According to r2SCAN + a Boltzmann size-effect model, intermetallic AuAl (P2_1/m) ((110) top surface, current along [001], single crystal with fully diffuse surfaces) (remark: not checked against measurements; its bulk resistivity comes from a calculation that missed its lab check) has a resistivity at 295 K for a film thickness of 5 nm of 14.7 μΩ·cm, a resistivity at 295 K for a film thickness of 10 nm of 11.4 μΩ·cm and a resistivity at 295 K for a film thickness of 20 nm of 9.66 μΩ·cm.

According to rev-vdW-DF2, adsorbed SiCl3N(CH3)2 on the Mo–Si-terminated t-MoSi2(110) surface (t = tetragonal) (remark: this method missed its lab check) has a ΔE_ads (negative for stable adsorption) of -1.71 eV and a formation energy w.r.t. CH4(g), NH3(g), SiH4(g), HCl(g) and H2(g) of -2.80 eV.

According to DFT (r2SCAN), cleavage on the (10-10) plane of SiC (P63mc) (4H polytype, cut between atomic planes 0.89 Å apart, with Si and C outermost on both sides) (remark: on a k-mesh that may miss the band edges) has a calculated band gap at a rigid opening of 0.15 Å of 2.59 eV, a calculated band gap at a rigid opening of 0.3 Å of 2.48 eV, a calculated band gap at a rigid opening of 0.45 Å of 2.28 eV, a calculated band gap at a rigid opening of 0.54 Å of 2.12 eV, a calculated band gap at a rigid opening of 0.6 Å of 2.01 eV and a calculated band gap at a rigid opening of 0.8 Å of 1.61 eV.

According to harmonic transition-state theory on r2SCAN+rVV10//rev-vdW-DF2, the elementary step Mo(C2H4)F4* + * → MoF4* + C2H4* on Mo(110) (remark: the same calculation in rev-vdW-DF2 missed its lab check on barriers; the saddle has no imaginary mode on a rigid slab) has a log10(kf/s⁻¹) at 200 °C of 6.0, a log10(kf/s⁻¹) at 300 °C of 7.3, a log10(kf/s⁻¹) at 400 °C of 8.1 and a log10 of the reverse rate constant in s⁻¹ at 300 °C, per site at unit coverages of 2.0.

According to r2SCAN+rVV10, a full inhibitor layer of methanethiol (bound by MeSH + OH* → CH3S* + H2O) on a-Al2O3 with a surface OH coverage of 7.2 per nm² (1.11 nm² cell, 4.5 molecules per nm²) (remark: one patch of a glass that a learned potential made; the full layer is unfavourable at 200 °C and 100 Pa; the slab has a lower form) has a maximum opening diameter after the weakest-bound molecule is lost of 4.3 Å, a vdW surface coverage fraction of 0.74, a largest opening diameter of 3.0 Å and a mean height of the topmost atoms of the molecules above the surface of 2.1 Å.

According to ωB97M-V//r2SCAN+rVV10, the ligand transfer Cl* + Zn(C2H5)2 → C2H5* + ZnCl(C2H5), which hands C2H5 to a top Hf atom (originally bonded to 4 O and 3 Cl) on chlorinated monoclinic HfO2(-111) surface at a Cl coverage of 9.2 nm⁻² (1.31 nm² cell) (remark: r2SCAN+rVV10 missed its lab check on barriers; a lower path may exist; includes the strain of a crowded layer; the products lie above the transition state; the saddle covers only part of the step) has a forward activation barrier starting from the adsorbed reactant of 1.17 eV and a transition state energy with respect to the separated reactants of 0.55 eV.

According to a collision-limit estimate on PBE0-D3(BJ), the gas-phase reaction Ga(NMe2)2(OH) → Ga(NMe2)(OH) + NMe2 (remark: not checked against measurements) has a log10 of the upper limit to the high-pressure-limit rate constant (s⁻¹) at 200 °C of -11.9, a log10 of the upper limit to the high-pressure-limit rate constant (s⁻¹) at 300 °C of -6.5 and a log10 of the upper limit to the high-pressure-limit rate constant (s⁻¹) at 400 °C of -2.6.

According to ωB97X-D3(BJ), the product complex of the gas-phase protolysis Ir(acac)(CO)2 + HI → IrI(CO)2 + Hacac (singlet; Hacac: acetylacetone (enol), acac: acetylacetonate) has a distance between the Ir and O atoms whose bond is broken in the reaction of 2.12 Å, an Ir–O Mayer BO (bond cleaved in the reaction) of 0.28, a distance between the H and I atoms whose bond is broken in the reaction of 4.13 Å, a H–I Mayer BO (bond cleaved in the reaction) of 0.00, a distance between the Ir and I atoms that become bonded in the reaction of 2.62 Å and an Ir-I Mayer bond order (bond formed by the reaction) of 0.76.

At the PBE0-D3(BJ) level, gaseous MoCl5(OMe) shows a dipole moment μ of 3.79 D, a HOMO energy, E_HOMO of -8.68 eV, a calculated HOMO–LUMO gap of 3.28 eV, a zero-point vibrational correction of 128.8 kJ mol⁻¹, a standard-state entropy at 298 K of 462 J/(mol K) and a harmonic IR peak position of the most intense band of 384 1/cm.

According to LAK on r2SCAN geometries, an O atom (bonded to 1 In and 2 Ga; to 1 In, 2 Ga and 1 Zn without the defect; 2.24 Å from the defect) at an O vacancy holding one H (charge -1; as H on metal; the missing O was bonded to 2 In, 1 Ga and 1 Zn; nearest metals In at 2.0 Å, Zn at 2.0 Å, Ga at 2.5 Å, In at 2.6 Å and Zn at 3.1 Å) in amorphous In-Ga-Zn-O (In:Ga:Zn = 1:3:6) (remark: such values missed their lab check; a learned potential made the glass; the structure isn't a minimum in HSE06; metals trap two of the electrons, and in HSE06 such forms are almost never as stable as charge +1; includes a lasting rearrangement of the glass) has a nuclear quadrupole coupling constant C_Q of ¹⁷O of 4.18 MHz.

According to r2SCAN on HSE06 geometries, interstitial H in alpha-quartz SiO2 (P3221) (charge 0, spin 1/2, about C2 symmetry, nucleus: O with 2 Si at 1.61 to 1.62 Å, 2.42 Å from the atom with the most spin, mean of 2 alike) (remark: this charge is never the stable one) has a nuclear quadrupole coupling constant of ¹⁷O of -5.23 MHz and an integrated spin magnetization in the atom's Voronoi volume of 0.026 electrons.

According to DFT (PBEsol), iron grain-boundary diffusion along the CSL Σ5 (210)[001] symmetric tilt boundary in face-centred cubic copper (remark: the same calculation in r2SCAN missed its lab check) has an E(substitutional Fe) − E(most stable Fe state there) of 0.00 eV, an energy of the Fe–vacancy pair on the Cu lattice sites above the Fe ground-state configuration there of 0.44 eV and an energy of the Fe interstitial/interstitialcy relative to the lowest-energy Fe configuration there of 0.29 eV.